Calculated properties

HfTi2VO8 (Cm) by DFT-PBE => energy of formation -2.97 eV/atom
GaSc3N4 (R-3m), -3.6% biaxial strain in the (0001) plane by DFT-PBE => volume 10.5 Å³/atom
AlB7P8 (Pmm2) by HSE03 => calculated smallest direct gap 0.987 eV
CsCl-type RhMn, +2% biaxial strain in the (001) plane by revPBE => density of states within about 0.2 eV of the Fermi level 0.879 states/eV per atom, spin polarisation near the Fermi level 79.33 %, largest spin moment on one atom 3.484 μB, energy relative to the unstrained cell 7.997 meV/atom, mean in-plane stress, positive in tension 4.328 GPa; vs experimental value: unstrained RhMn (tetragonal CuAu (L1_0) type, P4/mmm): ordered moment 2.3 μB (for Mn, 77 K, neutron diffraction)
AgNiAsCl (R3m), +1.5% biaxial strain in the (0001) plane by DFT-r2SCAN => calculated band gap 0.00 eV
AlGa2PAs2 (P3m1) by PET-OMat-S (machine-learned potential) (remark: without LO-TO splitting) => top optical phonon 414 cm-1
Sn2Au2CuIn (Immm) by DFT-r2SCAN (remark: doubtful: it relaxed to a cell whose proportions differ from the given one's by over 8%) => density of states within about 0.2 eV of the Fermi level 0.370 states/eV per atom
GaIn2Sc2N5 (Cm) by PET-OMat-S+D3(BJ) (machine-learned potential) => shear modulus (Hill average) 105.2 GPa, Young's modulus (Hill average) 265.1 GPa, Poisson's ratio (Hill average) 0.261, longitudinal speed of sound in a polycrystal 7.004 km/s, transverse speed of sound in a polycrystal 3.985 km/s, elastic Debye temperature 584.0 K